Computed values

We ran r²SCAN on a Ga atom (bonded to 4 O; 3.29 Å from the defect) at an O vacancy holding one H (charge -1; as H on metal; the missing O was bonded to 1 In, 1 Ga and 1 Zn; nearest metals In at 1.6 Å, Ga at 1.7 Å, Zn at 2.5 Å, Zn at 2.7 Å and Ga at 3.7 Å) in InGaZnO4 in the amorphous state (remark: such values missed their lab check; a learned potential made the glass; metals trap two of the electrons, and in HSE06 such forms are almost never as stable as charge +1) and found that its C_Q (e²qQ/h) of ⁷¹Ga is 9.0 MHz and its quadrupole asymmetry parameter η is 0.16.